Computed values

compound, symmetry, case, functional, remark, emission width at 0 K (electron capture at charge +2) [eV], emission width at 0 K (hole capture at charge +1) [eV]
HfO2, Pca21, "O monovacancy (V_O), 4-fold Hf-coordinated O site, mean distance 2.18 Å, total magnetic moment 0 μB for q = +2 and 1 μB for q = +1, metastable configuration for q = +1", HISS, such values missed their lab check, 0.50, 0.50